{"formula": "slab model of the antipolar orthorhombic Pbca Hf0.5Zr0.5O2 (010) surface (free-standing, 2 cation layers)", "case": "indexed with a = 10.0 Å, b = 5.2 Å, c = 5.1 Å, alternating Hf/Zr layers, no adsorbates", "xc": "PBEsol on r²SCAN+rVV10 geometries", "remark": "not checked against measurements", "total energy of the corresponding bulk phase relative to the bulk m-phase (P21/c) [meV per cation]": 40.9}